[PBEsol] MgBeSe2 (P-4m2, #115): bulk elastic modulus = 61 GPa
[HSE06] HfInSn (Cmcm): atomic volume = 22.3 Å³/atom